Calculated properties

[rev-vdW-DF2] reaction Mo((CH3)3CN)2(N(CH3)2)2* → Mo((CH3)3CN)2(CH3NCH2)(N(CH3)2)* + H* on Mo(110) precovered with 4.6 H per nm², 1.75 nm² cell (remark: this method missed its lab check on clean surfaces' barriers): barrier height from the adsorbed reactant to the transition state = 0.38 eV, apparent activation energy relative to the gas-phase reactant = -4.23 eV, ETS(covered) − ETS(clean), both relative to the gas phase = 0.04 eV
[optB88-vdW//rev-vdW-DF2] the reaction Ru(CH3)Cp(CO)2* → Ru(cyclo[CCHCHCHCH])(CH3)(CO)2* + H* on Ru(0001) (remark: the same calculation in rev-vdW-DF2 missed its lab check; it probably has a faster way to split): barrier height from the adsorbed reactant to the transition state = 0.30 eV, apparent activation energy relative to the gas-phase reactant = -2.34 eV
[RPBE//rev-vdW-DF2] CHCHC(a) → CCHC(a) + H(a) on the Ir(211) facet: barrier height from the adsorbed reactant to the transition state = 1.34 eV
[r²SCAN+rVV10//rev-vdW-DF2] bond-breaking step C2H2* → CHC* + hydrogen adatom on rhodium (111) with a preadsorbed CH3C density of 4.0 nm⁻², 1.01 nm² cell (remark: the same calculation in rev-vdW-DF2 missed its lab check on clean surfaces' barriers; the slab's lower magnetic state isn't used): barrier height from the adsorbed reactant to the transition state = 0.97 eV, ETS − E(separately adsorbed products) = 0.76 eV, ETS(covered) − ETS(clean), both relative to the gas phase = 0.19 eV